Simulation summary

Q: What does r²SCAN give for the 99Ru Mössbauer spectrum of AlRu₂Sc₆ (space group Immm)?
A: The mean isomer shift against Ru metal is 0.28 mm/s.